Computed values

compound  symmetry  system  functional  remark  result
α-quartz SiO2(0001) with 9.7 F per nm²  -  recoil ejection of SiF2 from the surface, kick along the outward normal to the group SiF2 as a whole, which has 2 Si-O bonds to the surface and whose Si lies 1.29 Å below the highest atom, 1.44 nm² cell at 0 K  RPBE on r2SCAN geometries  not checked against measurements  unrelaxed removal energy of neutral SiF<sub>2</sub> (all atoms fixed) 9.26 eV
acid hydrolysis of the In–N bond in the InN cluster model InCl<sub>2</sub>(H<sub>2</sub>O)-NH<sub>2</sub> by aqueous H<sub>3</sub>O⁺  -  3 further explicit waters, etchant at 1 mol/L, hydrolysis  ωB97M-V/SMD//B3LYP-D4  this method missed its lab check; the metal has fewer neighbors than in many solids, so may react far more easily than its film; the metal may hold too few waters; ωB97M-V's barriers on metals are below measured ones  electronic part (gas phase) of the Gibbs activation barrier at 25 °C 62.2 kJ mol⁻¹; continuum solvation component of the Gibbs free energy barrier at 25 °C 2.7 kJ mol⁻¹; ΔZPVE term in ΔG‡ (25 °C) -4.2 kJ mol⁻¹; finite-temperature enthalpy correction to the Gibbs free energy barrier (without ZPVE) at 25 °C -1.4 kJ mol⁻¹; entropic barrier −TΔS‡ at 25 °C 2.9 kJ mol⁻¹
Cl-substituted β-Si<sub>3</sub>N<sub>4</sub>(0001) (rearranged, initially clean, 0.7 N replaced per nm², 3 Cl per replaced N)  -  reaction N(surface) + 3/2 Cl2(g) → 3 Cl(surface) + 1/2 N2(g), 1.50 nm² cell  HSE06//r2SCAN+rVV10  not checked against measurements; a rebuilt layer, which a real surface needn't reach; its edge-sharing tetrahedra may be unusually reactive  average reaction energy from zero to this coverage -8.07 eV
transition state of the gas-phase ligand exchange Rh(acac)3 + BH3 → RhH(acac)2 + BH2OC(CH3)(CHC(CH3)(O))  -  singlet path, step 1 of 2; acac: acetylacetonate  ωB97X-D3(BJ)  -  magnitude of the imaginary wavenumber 278 cm⁻¹; Hirshfeld fragment charge (first reactant) 0.38 e
a-InGaZnO<sub>4</sub> model prepared by cooling at 3 K/ps  -  O atom (bonded to 1 In, 2 Ga and 1 Zn; 3.60 Å from the defect) at interstitial H (charge -1; as H on metal; nearest metals Zn at 1.7 Å, In at 2.0 Å, Ga at 2.4 Å, Zn at 3.0 Å and Ga at 3.1 Å)  r2SCAN  such values missed their lab check; a learned potential made the glass; usually not the lowest form at this charge  ¹⁷O QCC (C_Q) 4.36 MHz; quadrupolar asymmetry parameter η<sub>Q</sub> 0.69
aqueous cleavage of the Si-H bond of Si(OSiH3)2(SiH3)-H (a cluster model of silicon's native oxide) by F⁻  -  3 further explicit waters, etchant at 1 mol/L, associative path  r2SCAN-D4/SMD//B3LYP-D4  this method missed its lab check  activation free energy at 25 °C (largest rise from the reactants or any earlier minimum) 52.4 kJ mol⁻¹; decadic logarithm of the Eyring–Polanyi rate per bond in s⁻¹ at 25 °C with etchant at 1 mol dm⁻³ 3.6
the gas-phase dissociative electron attachment e⁻ + HfCpF2 → HfF2⁻ + Cp  -  -  PBE0-D3(BJ)//ωB97X-D3(BJ)  not checked against measurements  0 K thermochemical limit for the reaction 3.53 eV
O-vacancy defect near the interface between HfO<sub>2</sub> and Si(001)  -  5.3 Å into the amorphous HfO2 from interface 1, the upper (001) face of Si against HfO2, at a site bonded to 3 Hf  HSE06  one site in one model  net spin moment, q = 0 0.00 μB; nearest Hf–Hf spacing across the vacancy for q = 0 3.21 angstrom
Fe(CO)<sub>3</sub>⁻ formation through loss of neutral CO in DEA to gaseous Fe(CO)<sub>4</sub>  -  -  ωB97M-V//ωB97X-D3(BJ)  not checked against measurements; a ground state's spin is unsure  0 K thermochemical limit for the reaction -0.09 eV
gas-phase dissociative ionization e⁻ + MoO2Cl2(py) → MoOCl2(py)⁺ + O + 2 e⁻  -  py: pyridine  PBE0-D3(BJ)//ωB97X-D3(BJ)  not checked against measurements  0 K thermochemical limit for the reaction 12.29 eV
Sc3RuC4  Immm  r2SCAN structure, axes a < b < c  HSE06  the lattice has imaginary phonons at 295 K in one or more functionals  areal ballistic conductance for transport normal to the (001) plane 0.111 ×10¹⁵ S/m²; areal ballistic conductance for transport normal to the (100) plane 0.379 ×10¹⁵ S/m²; areal ballistic conductance for transport normal to the (010) plane 0.373 ×10¹⁵ S/m²; areal ballistic conductance for transport normal to the (110) plane 0.342 ×10¹⁵ S/m²; areal ballistic conductance for transport normal to the (101) plane 0.368 ×10¹⁵ S/m²; areal ballistic conductance for transport normal to the (011) plane 0.354 ×10¹⁵ S/m²
titanium trialuminide  I4/mmm, #139  C hopping between interstitial positions, in the slowest direction, nearly isotropic  RPBE + harmonic transition-state theory on rescaled r2SCAN geometries and vibrations  not checked against measurements  log10 diffusivity (m²/s, T = 100 °C) -32.8; log10 diffusivity (m²/s, T = 400 °C) -20.7; log10 diffusivity (m²/s, T = 800 °C) -15.0; Arrhenius activation energy E<sub>a</sub> of diffusion at 400 °C 2.02 eV; log10 of the diffusion pre-exponential factor D<sub>0</sub> (m²/s) at 400 °C -5.5
α-Ga2O3  R-3c  interstitial Mo, with the pure elements as reservoirs  r2SCAN with HSE06 band edges  a lower state may be missing; an unsure finite-size correction; the guest may have taken a host atom's site; not checked against measurements  formation energy with the Fermi level at midgap 1.15 eV; stable charge state q at midgap E<sub>F</sub> 4 e
gas-phase DEA reaction e⁻ + TeBr → Te + Br⁻  -  -  B2GP-PLYP-D3(BJ)//ωB97X-D3(BJ)  not checked against measurements  0 K thermochemical limit for the reaction -1.06 eV
amorphous HfO<sub>2</sub> layer between (001)-oriented TiN electrodes with an additional 5.2 oxygen atoms per square nanometre  -  O atom (bonded to 2 Hf at 1.95 to 1.96 Å with an angle of 141°; 4.5 Å into the amorphous HfO2 from the electrode's outer plane) in a stack  PBEsol ΔSCF on r2SCAN geometries  atoms' shifts narrowly missed their lab check; one small model of the interface; the stack has a lower, rebuilt form; the oxide's binding energies are probably too high  BE(O 1s) from the Fermi level after calibration against a single measured line 529.58 eV
aluminum nitride  P6<sub>3</sub>mc, #186  wurtzite structure, in shear on (11-22) along [11-2-3], other stresses relaxed  r2SCAN  -  stiffness of the softest long-wavelength acoustic mode at a shear strain of 12.2% 38.0 GPa
non-crystalline In–Ga–Zn oxide with [In]:[Ga]:[Zn] = 2:1:1  -  In atom (neighbours O at 2.05, 2.07, 2.11 and 2.31 Å; H at 1.88 Å; nearest metal Ga at 3.12 Å; 1.88 Å from the defect) at an O vacancy holding one H (charge +1; as H on metal; the missing O was bonded to 4 In; nearest metals In at 2.0 Å, In at 2.3 Å, In at 2.5 Å, In at 2.7 Å and In at 3.6 Å)  r2SCAN  such values missed their lab check, which had only other elements; a learned potential made the glass  quadrupole coupling constant C_Q of ¹¹⁵In -136 MHz; quadrupolar asymmetry parameter η<sub>Q</sub> 0.71
one Ni atom on free-standing monolayer 1T-HfS2 with two S vacancies, one in each face and as close as they can be  -  where it lands, in a periodic sheet of 46 atoms  HSE06+rVV10 on r2SCAN+rVV10 geometries  the spin state depends on the k-mesh  HOMO energy referenced to vacuum at the atom-bearing face -5.11 eV; lowest unoccupied eigenvalue aligned to the electrostatic vacuum potential on the atom's side -4.83 eV
wurtzite GaN co-doped with Mg (12.5% of cation sites) and Zr (12.5% of cation sites)  -  stress-free, one quasi-random Ga36Mg6Zr6N48 cell  HSE06  not checked against measurements  clamped static relative permittivity perpendicular to the c axis 10.11; static dielectric constant parallel to c at constant strain, ε<sub>∥</sub>^S 12.92
non-crystalline In–Ga–Zn oxide with [In]:[Ga]:[Zn] = 2:1:2  -  O atom (bonded to 1 In and 3 Zn at 1.98 to 2.13 Å), defect-free, quenched sample 2  HSE06 on r2SCAN geometries  such values missed their lab check; a learned potential made the glass; the sign means little, as η is near 1  ¹⁷O QCC (C_Q) -3.14 MHz
O vacancy with added H and OH near the interface of HfO2/SiO2 on Si0.75Ge0.25(001) strained to Si  -  0.1 Å into the amorphous SiO2 from interface 1, the upper (001) face of Si0.75Ge0.25 against SiO2  HISS  one site in one model; a lower structure may be missing; not checked against measurements  binding energy (positive if bound) relative to a free H atom and a free OH radical (charge 0 before and after) 6.15 eV; binding energy (positive if bound) relative to a free H atom and a free OH radical (Fermi level at the VBM of Si0.75Ge0.25) 6.15 eV; binding energy (positive if bound) relative to a free H atom and a free OH radical (Fermi level at mid-gap of Si0.75Ge0.25) 6.15 eV; binding energy (positive if bound) relative to a free H atom and a free OH radical (Fermi level at the CBM of Si0.75Ge0.25) 6.15 eV
gaseous IrO(OH)⁻  -  doublet, anion of: hydroxooxoiridium  ωB97X-D3(BJ)  -  Hirshfeld partial charge on iridium -0.28 e; Hirshfeld charge of the lone O atom attached to the central Ir atom -0.42 e; hydroxo ligand Hirshfeld charge q(OH) -0.30 e; Hirshfeld N<sub>α</sub> − N<sub>β</sub> for the Ir atom 0.68; unpaired spin population on the terminal O of the central Ir from Hirshfeld analysis 0.27; Hirshfeld spin population of the OH ligand 0.05
dissociation of adsorbed SiF<sub>3</sub> into adsorbed SiF<sub>2</sub> and F on W(110)  -  -  rev-vdW-DF2  not checked against measurements  Δ<sub>r</sub>E for separately adsorbed species 0.26 eV
gas-phase dissociative electron attachment e⁻ + Se(SiMe3)2 → Se(SiMe3)⁻ + SiMe3  -  -  ωB97M-V//ωB97X-D3(BJ)  not checked against measurements  0 K thermochemical limit for the reaction 1.20 eV